First-principles data

Pt5Ga3 (Pbam), -3% uniaxial strain along [001] by DFT (PBEsol) => calculated Eg 0.0 eV
Zr4AlSiC2 (P-6m2) by DFT (PBEsol) => calculated Eg 0.0 eV
Hg3ZnS2Se2 (Cmm2) by mBEEF (remark: doubtful: the gap is so narrow that the bands may be crossed or inverted) => calculated Eg 0.1 eV
AlS2 (P-1) by HSE06+D3 => calculated Eg 2.5 eV
Sc2GaAl3 (R-3m) by AM05 => calculated Eg 0.0 eV
K2PdHg2Cl8 (C2/m) by HSE06 hybrid DFT => calculated Eg 3.2 eV
Hf3Ru4Zn (R-3m), +2% biaxial strain in the (0001) plane by DFT (PBEsol) => calculated Eg 0.0 eV
MgNiO2 (Pmmm) by WC => calculated Eg 0.8 eV
PdPtSe2O6 (P-1), -3% uniaxial strain along [001], other dimensions held by r2SCAN+rVV10 => calculated Eg 1.2 eV
La3Ru2Ga3 (C2/m) by HSE03 => calculated Eg 0.0 eV
vanadium disulfide (VS2) (R3m) by PBEsol+DMFT => calculated Eg 0.0 eV
Ni2BrCl3 (P1), P1 order with 36% unlike pairs by MS1 => calculated Eg 0.6 eV
NiPt6In (P4/mmm), +2% biaxial strain in the (100) plane by DFT-LDA => calculated Eg 0.0 eV
SrZnSn (P-6m2), on the lattice of SrAgSn by DFT-LDA => calculated Eg 0.0 eV
SiI3At (Pmn2_1), at 6 GPa by rev-vdW-DF2 => calculated Eg 0.9 eV
Sc6Mn3AlGa2C3 (C2/m), -0.8% uniaxial strain along [100] by DFT (PBEsol) => calculated Eg 0.0 eV
TaRu8 (I4/mmm), +1% uniaxial strain along [001], other dimensions held by DFT (PBEsol) => calculated Eg 0.0 eV
Cu2InGaO4 (P-6m2) by DFT-LDA => calculated Eg 0.6 eV
YAlCl6 (C2) by B3LYP => calculated Eg 6.2 eV
PdZnC4N4 (P4_2/mcm), at 3 GPa by r2SCAN0 => calculated Eg 6.4 eV
RaMoF6 (R-3m), +2% biaxial strain in the (11-20) plane, other dimensions held by HSE06 hybrid DFT => calculated Eg 2.2 eV
Sr2CoO2Cl2 (I4/mmm) by optB88-vdW => calculated Eg 0.0 eV
Hf3ZrBi2P2 (P3m1) by AM05 => calculated Eg 0.0 eV
Cs3RhF6 (C2/m), -2% uniaxial strain along [010] by HSE06 hybrid DFT => calculated Eg 4.7 eV